DFT results

(101̄4)-oriented Na₂Sr₂Cd₁₅ surface [R3̄m] by r2SCAN -> surface energy per unit area 0.61 J m⁻²
(010)-oriented Ti₃VC₄ surface [Cmmm] by r2SCAN -> surface energy per unit area 1.63 J m⁻²